[BEEF-vdW] Rh₄CuZn₃ in I4/mmm, No. 139, neutral Cu vacancy, 32-atom cell, from the pure elements (remark: doubtful: it includes the strain energy of another functional's geometry): E_f = 1.2 eV
[HSE12s] Rb2CrCl4 in I4/mmm, (100) surface, 5.0 Å film: theoretical band-gap energy = 3.7 eV
[r²SCAN] Mg₅Au₃ in I4/mcm, No. 140, (1 0 1) surface, 11.9 Å film: density of electronic states g(E) within roughly 0.2 eV on either side of the Fermi level = 0.328 states/eV per atom
[r²SCAN] Ag₇HgAl₄ in C2/m, No. 12, far pair: unit-cell parameter a = 10.06 angstrom, lattice constant c = 7.703 angstrom, closest separation of the Hg atom pair = 5.033 angstrom
[rMS-RPBEl] HfMo₂N₃ in P6₃22, No. 182: theoretical band-gap energy = 0.0 eV
[PBEsol] Sc₄AgZn₅ in P4/mmm, No. 123, neutral antisite Sc on the Zn sublattice (site 3 of 3), 40-atom cell, from the pure elements: E_f = 1.7 eV
[r²SCAN] Ba₃IrO₆, slab cut parallel to the (010) plane, about 12 Å thick (on the ordered crystal's own axes), with Se for the outermost O: magnetization M = 0.2 μB per atom
[r²SCAN] KMnSbCl₆ in P312, No. 149: largest local magnetic moment (spin contribution) = 4.527 μB
[MACE-MPA-0 (machine-learned potential)] SnGeSiO₆ in P312, No. 149, (11-20) surface, 4.8 Å film: surface energy per unit area = 1.1 J/m²
[PBEsol] NbAu₄ in I4/mmm, No. 139, (1 0 1) surface, 5.7 Å film: surface energy per unit area = 1.5 J/m²
[PBEsol] Ba₃Mg₂Cd₂Au₄ in Imm2, No. 44: atomic volume = 26 Å3/atom
[PBEsol] Ta₃W₅ in Im-3m, No. 229: theoretical band-gap energy = 0.0 eV
[PBEsol+DMFT] iron(II) molybdate (FeMoO₄) in F-43m, No. 216, W at the Mo position, 1 in 4: maximum dynamically screened moment of a d shell in the paramagnetic state = 3.762 μB, largest instantaneous d-electron local moment = 3.802 μB
[vdW-DF2] iron platinum (FePt) in C2/m, No. 12, (1 0 0) surface, 13.0 Å film: magnetization M = 1.6 μB per atom
[SevenNet-l3i5 (machine-learned potential)] Ba2TmCu3O6 in P4/mmm (remark: without LO-TO splitting): ω_max(Γ) = 617 cm⁻¹
[LDA] SrSi2-type barium disilicide, Ti at the Ba position, 1 in 8 (remark: doubtful: the moment doesn't fit the electron count, so bands are partly filled on this k-mesh): M_tot per cell = 1.59 μB, largest local magnetic moment (spin contribution) = 0.818 μB
[PBEsol] ordered Hf₀.₅Zr₀.₅Au in P4mm, No. 99, neutral antisite Au on the Hf sublattice, 32-atom cell, from the pure elements: E_f = 1.4 eV
[r²SCAN] ZrTaRu in I4mm, No. 107, (1 1 0) surface, 11.3 Å film: surface energy per unit area = 2.3 J/m²
[PBE0] In₅AlP₄Sb₂ in P1, No. 1, As at the P position (site 2 of 4), 1 in 8: theoretical largest Eg near the Fermi energy = 1.123 eV, theoretical HOMO-LUMO gap = 1.123 eV
[PBEsol] MoRu in C2: atomic volume = 14 Å3/atom
[HSE06] MgPt9Al2 in P4/mmm: density of electronic states g(E) within roughly 0.4 eV on either side of the Fermi level = 0.515 states/eV per atom
[rVV10] P2S7 in P-1, Cl substituting for S (site 3 of 7), 1 in 28: M_tot per cell = 1 μB, largest local magnetic moment (spin contribution) = 0.331 μB
[PBEsol+U] sodium copper trifluoride (NaCuF₃) in Pnma, No. 62, (0 0 1) surface, 8.1 Å film (remark: doubtful: the run may have ended in a false, metastable or unconverged electronic or spin state): work function φ = 5.9 eV
[HSE06] Cd₂Hg₂SSe₃ in R3m, No. 160, Br at the Se position (next to 3 Cd and 1 Hg), 1 in 12 (remark: doubtful: it includes the strain energy of another functional's geometry): substitution energy = 0.4 eV
[r²SCAN] Cd4Zn2Se5Te in Cm, neutral H interstitial, 36-atom cell: largest atomic shift in the host crystal = 0.451 angstrom
[EAM (force field)] Fe₃CoPtNi₅ in Pm, No. 6: G_Hill = 59.27 GPa, E_VRH = 158.9 GPa, ω_max(Γ) of the simulation cell = 306.5 cm⁻¹, excess enthalpy over a mechanical mixture of P2/m Fe₃Pt₂Ni₅ and P2/m Fe₃Co₂Ni₅ = -4.053 meV per atom, Poisson's ratio νH in the Hill approximation = 0.340, polycrystalline longitudinal sound velocity = 4.823 km/s
[PBEsol+SOC] NpAsS in P4/nmm, No. 129: theoretical band-gap energy = 0.0 eV
[r²SCAN] cubic barium fluoride in Fm-3m, No. 225, (1 1 0) surface, 4.3 Å film: surface energy per unit area = 0.5 J/m² [expt.: BaF2 (fluorite, Fm-3m): surface energy 0.28 J/m² (controlled cleavage)]
[rev-vdW-DF2] BiS2 in C2/m: atomic volume = 24 Å3/atom
[PBEsol] Ca₅Cu₂In in Fmmm, No. 69, Zn at the In position, 1 in 4: unit-cell parameter a = 11.01 angstrom, b lattice parameter = 11.03 angstrom, lattice constant c = 14.43 angstrom, average distance from the dopant site to its 10 nearest neighbors = 3.336 angstrom, relative change in volume per atom = -0.957 %
[PBEsol] In4GaAl2As7 in Cm, Sb substituting for As (site 3 of 7), 1 in 21: substitution energy = 0.5 eV
[HSE06] Au₄Al in Cmmm, No. 65 (remark: doubtful: it includes the strain energy of another functional's geometry): formation energy = -0.2 eV atom⁻¹